## Cu segregated at the Σ3 (111)[1-10] symmetric tilt grain boundary in fcc Ir, substituting for Ir on the boundary plane, one solute atom per 0.77 nm²
DFT-r2SCAN results
remark: this method missed its lab check
segregation energy relative to a substitutional site in bulk Ir (negative = favorable segregation): -0.22 eV

## S segregated to the coincidence interface between Ir(111) and TiN(001), on the most open Ir position, 1 solute per 1.02 nm², 16:11 surface-cell ratio, 4.3° in-plane rotation, TiN under 3.6% and 0.3% strain
DFT-r2SCAN results
remark: not checked against measurements; an idealized interface, with no sites tried inside the TiN
segregation energy relative to a substitutional site in bulk Ir (negative = favorable segregation): -0.94 eV